At the DFT (r2SCAN) level, the (10-11) surface of LiTaO3 (R3c) (LiNbO3-type structure, 16.9 Å slab, relaxed in the 1×1 cell, a corrugated cut whose sides interlock by 0.60 Å, with O outermost on both sides, on one of the slab's two faces, for the outermost Li atom) (remark: may depend on the slab's thickness; the slab may have begun to change phase, so it may depend on the thickness) shows a vertical shift from the bulk lattice site (positive towards the vacuum) of 0.62 Å, a lateral atomic relaxation from the bulk-truncated position of 1.40 Å, a q_Bader of 0.91 e and a minimum Li-O distance of 1.796 Å.